PET-OMAD-S (machine-learned potential) gives a neutral Zr-site vacancy in rock salt ZrN in Fm-3m (54-atom supercell, N-rich conditions) an E_f of -0.5 eV.
PET-OMat-S (machine-learned potential) gives a neutral Sb vacancy in ScGe2SbTe5 in P3m1 (36-atom cell, from the pure elements) (remark: doubtful: it includes the strain energy of another functional's geometry) an E_f of 0.5 eV.
RPBE gives a neutral Al-site vacancy (site 2 of 6) in monoclinic Al6P5As in Pm (supercell size: 24 atoms, reference: pure elements) (remark: doubtful: it includes the strain energy of another functional's geometry) an E_f of 4.6 eV.
DFT-r2SCAN predicts that a neutral Sn-site vacancy (next to 5 S and 1 Se) in a sheet of TiSn3S7Se (supercell size: 36 atoms, reference: pure elements) has an E_f of 3.5 eV.
PBE+D3(BJ) gives a neutral Zn vacancy in LaZnSbO in P4/nmm (32-atom cell, from the pure elements) (remark: doubtful: it includes the strain energy of another functional's geometry) an E_f of 0.5 eV.
DFT-PBE gives a neutral N vacancy (next to 3 Nb and 3 V) in V2NbN3 in P-6m2 (24-atom cell, from the pure elements) an E_f of 3.8 eV.
MACE-MPA-0 (machine-learned potential) gives neutral interstitial H in willemite-II Si3N4 (28-atom supercell, N-rich conditions) an E_f of 0.3 eV.
DFT-PBE predicts that a neutral Ga antisite on the In site (next to 3 As and 1 P) in monoclinic In3Ga2P3As2 in Cm (supercell size: 30 atoms, reference: pure elements) has an E_f of -0.4 eV.
MACE-MPA-0+D3(BJ) (machine-learned potential) gives a neutral Sn antisite on the Mg site in cubic Mg4SnSiO8 in F-43m (supercell size: 28 atoms, reference: pure elements) an E_f of 4.7 eV.
DFT (LDA) predicts that a neutral Mg-site vacancy (6-fold site) in hexagonal Mg2Pd3O8 in P6_3mc (supercell size: 26 atoms, reference: pure elements) (remark: doubtful: it includes the strain energy of another functional's geometry) has an E_f of 8.1 eV.
MACE-MPA-0 (machine-learned potential) predicts that a neutral C-site vacancy (next to 2 Ti and 4 Zr) in tetragonal ZrTiC2 in P4/mmm (supercell size: 32 atoms, reference: pure elements) has an E_f of 0.6 eV.
DFT-PBE gives a neutral Nb-site vacancy in trigonal LiNbO3 (supercell size: 40 atoms, reference: pure elements) an E_f of 16.7 eV.